Computed values

Calculations on an isolated F⁰–I⁰ atom pair (lowest-energy state found, zero impact parameter, as a function of c.m. collision energy) with scalar-relativistic CCSD(T) (remark: not checked against measurements) yield a distance of closest approach at 1000 eV of 0.4893 Å and a distance of closest approach at 3000 eV of 0.3218 Å.
Calculations on an isolated Ni⁰–Pb⁰ atom pair (lowest-energy state found, zero impact parameter, as a function of c.m. collision energy) with scalar-relativistic LDA (remark: not checked against measurements; lacks spin-orbit coupling, which matters here) yield a distance of closest approach at 1 eV of 1.772 Å, a distance of closest approach at 3 eV of 1.710 Å, a distance of closest approach at 10 eV of 1.576 Å, a distance of closest approach at 30 eV of 1.386 Å and a distance of closest approach at 100 eV of 1.135 Å.
Calculations on an isolated Be⁰–Rh⁰ atom pair (lowest-energy state found, zero impact parameter, as a function of c.m. collision energy) with scalar-relativistic Hartree-Fock (remark: not checked against measurements) yield a distance of closest approach at 3000 eV of 0.2183 Å.
With scalar-relativistic CCSD(T), we obtain for an isolated N⁰–Hg⁰ atom pair (lowest-energy state found, zero impact parameter, as a function of c.m. collision energy) (remark: not checked against measurements) a distance of closest approach at 1000 eV of 0.4798 Å and a distance of closest approach at 3000 eV of 0.3209 Å.